DFT results

LiNbO3-type ZnGeO3; DFT (PBEsol); calculated band gap: 1.64 eV